First-principles data

With DFT (PBE), we obtain for Fe$_{2}$BiAlO$_{6}$ (R3) a mass density of 6.530 g cm⁻³, a ⟨d$_{NN}$⟩ of 1.982 Å, a cell parameter a of 5.258 Å, a c-axis length of 14.13 Å and an Al-site bond length averaged over the 6 nearest neighbours of 1.961 Å.
With r2SCAN meta-GGA, we obtain for ordered Sn$_{2.25}$Ge$_{0.75}$O$_{4}$ (C222) a mass density of 6.015 g cm⁻³, a ⟨d$_{NN}$⟩ of 1.981 Å, a cell parameter a of 11.93 Å, a b of 12.07 Å, a c-axis length of 5.911 Å and a Ge-site bond length averaged over the 6 nearest neighbours of 1.926 Å.
Calculations on CsCl-type TlI (Pm-3m) with DFT (PBE) yield a mass density of 6.989 g cm⁻³, a ⟨d$_{NN}$⟩ of 3.711 Å, a cell parameter a of 4.286 Å and a Tl-site bond length averaged over the 8 nearest neighbours of 3.711 Å. In the lab, it shows a density of 7.45 g/cm³ (cubic, calculated from unit cell) and a = 4.2 Å (CsCl type, 298 K).
Calculations on Ga$_{2}$YN$_{3}$ (Cmcm) with DFT (PBE) yield a mass density of 6.332 g cm⁻³, a ⟨d$_{NN}$⟩ of 2.031 Å, a cell parameter a of 4.711 Å, a b of 12.72 Å, a c-axis length of 4.734 Å and a Ga-site bond length averaged over the 6 nearest neighbours of 2.256 Å.
With DFT (PBEsol), we obtain for Bi$_{3}$Eu (P4/mmm) (biaxially strained by -0.75% in the (001) plane) a mass density of 10.89 g cm⁻³ and an out-of-plane strain ε$_{⊥}$ for the (001) orientation of 1.125 %.
Calculations on GaAuSTe (R3m) with DFT (PBE) yield a mass density of 6.561 g cm⁻³, a ⟨d$_{NN}$⟩ of 2.445 Å and a cell parameter a of 4.256 Å.
Calculations on aluminum phosphide (P6$_{3}$/mmc) with DFT (PBE) yield a mass density of 2.421 g cm⁻³, a ⟨d$_{NN}$⟩ of 2.356 Å, a cell parameter a of 4.081 Å, a c-axis length of 5.510 Å and a shortest Al nearest-neighbor distance of 2.356 Å. Experiment gives AlP (cubic, F-43m) a density of 2.4 g/cm³ (300 K).
Calculations on bismuth scandate (R3m) with DFT (PBEsol) yield a mass density of 6.936 g cm⁻³, a ⟨d$_{NN}$⟩ of 2.048 Å, a cell parameter a of 5.815 Å, a c-axis length of 7.405 Å and a Sc-site bond length averaged over the 6 nearest neighbours of 2.109 Å.
With DFT (PBEsol), we obtain for B1 sodium bromide (biaxially strained by +3% in the (001) plane) a mass density of 3.120 g cm⁻³, a ⟨d$_{NN}$⟩ of 2.932 Å, a minimum distance from Na to its nearest neighbors of 2.932 Å, a maximum distance from Na to its first-shell neighbors of 3.056 Å and an out-of-plane strain ε$_{⊥}$ for the (001) orientation of -1.189 %. As measured, unstrained NaBr (cubic, Fm-3m) has a density of 3.2 g/cm³ (298 K).
Calculations on LuYLa$_{2}$O$_{6}$ (P3m1) (P3m1 atomic arrangement with 10% mixed pairs) with DFT (PBE) yield a mass density of 7.092 g cm⁻³, a ⟨d$_{NN}$⟩ of 2.322 Å, a cell parameter a of 3.788 Å and a c-axis length of 24.02 Å.
Calculations on TiAgSc$_{2}$N$_{4}$ (P$\bar{6}$m2) with DFT (PBEsol) yield a mass density of 4.923 g cm⁻³, a ⟨d$_{NN}$⟩ of 2.042 Å, a cell parameter a of 3.576 Å, a c-axis length of 9.189 Å and a Ti-site bond length averaged over the 5 nearest neighbours of 2.030 Å.
With DFT (PBEsol), we obtain for ordered NaIn$_{0.5}$Al$_{0.5}$Cl$_{3}$ (P4/mmm) a mass density of 2.404 g cm⁻³, a ⟨d$_{NN}$⟩ of 2.682 Å, a cell parameter a of 5.223 Å, a c-axis length of 10.14 Å and an In-site bond length averaged over the 6 nearest neighbours of 2.673 Å.
Calculations on nickel monoaluminide (R$\bar{3}$m) with DFT (PBE) yield a mass density of 5.449 g cm⁻³, a ⟨d$_{NN}$⟩ of 2.441 Å, a cell parameter a of 2.732 Å, a c-axis length of 24.23 Å and an Al-site bond length averaged over the 12 nearest neighbours of 2.688 Å. Experimentally, NiAl (B2, Pm-3m) has a density of 5.9 g/cm³.
With DFT (PBE), we obtain for GeHfO$_{4}$ (P2$_{1}$/c) a mass density of 7.798 g cm⁻³, a ⟨d$_{NN}$⟩ of 1.943 Å, a cell parameter a of 5.560 Å, a b of 4.683 Å, a c-axis length of 5.555 Å and a conventional-cell β of 111.9 °.
Calculations on WNbO$_{5}$ (I4mm) with DFT (PBEsol) yield a mass density of 4.622 g cm⁻³, a ⟨d$_{NN}$⟩ of 1.873 Å, a cell parameter a of 5.239 Å, a c-axis length of 9.339 Å and a Nb-site bond length averaged over the 5 nearest neighbours of 1.929 Å.
With DFT (PBEsol), we obtain for GeSi2C3 (I-4m2) a mass density of 4.207 g cm⁻³, a ⟨d$_{NN}$⟩ of 1.905 Å, a cell parameter a of 3.132 Å, a c-axis length of 13.27 Å and a Ge-site bond length averaged over the 4 nearest neighbours of 1.960 Å.